Calculated properties

When LiCsTeBrCl₅ in P1 is calculated with DFT (PBEsol), the shear modulus (Hill average) is 4.28 GPa, the Young's modulus (Hill average) is 11.51 GPa, the highest zone-centre vibration of the computed cell is 301.3 cm⁻¹, the energy of mixing from CsLiTeCl6 and CsLiTeBr6 in the P312 structure is -0.974 meV/atom, the Poisson's ratio (Hill average) is 0.343 and the longitudinal speed of sound in a polycrystal is 2.476 km/s.